compound; space group; case; method; γ_surf [J/m^2]
FeCo₂Pt₅Ni₂; P2/m, no. 10; (110) face, slab thickness = 4.6 Å; PBEsol; 2.4
MgCdTe₂; Pmc2₁, no. 26; (110) face, slab thickness = 11.9 Å; r2SCAN; 0.3
NbPtPd₄; Cmmm, no. 65; (100) face, slab thickness = 5.9 Å; r2SCAN; 2.1
Ti2ZnN; Cmcm; (001) surface, 8.3 Å film; PBEsol; 1.9
MgHg₃SeTe₃; R3m, no. 160; (112̄0) face, slab thickness = 6.8 Å; PET-OMAD-S (machine-learned potential); 0.2
rock-salt KBr; Fm-3m; (001) surface, 16.4 Å film; PBEsol; 0.1
K2Pd3Se4; Fmmm; (110) surface, 5.5 Å film; r2SCAN; 0.7
V₈Cr; I4/mmm, no. 139; (101) face, slab thickness = 8.4 Å; PBEsol; 3.0